DFT results

With PBE, we obtain for GeNiPt [I-4m2, no. 119] ((001) biaxial strain, ε = -0.75%) a cell parameter a of 3.840 angstrom, a c-axis lattice parameter of 6.278 angstrom, a ρ of 11.71 g/cm3, a mean nearest-neighbour distance of 2.480 angstrom, a d_min(Ge–first shell) of 2.480 angstrom and a maximum first-shell Ge–neighbour separation r_max of 2.480 angstrom.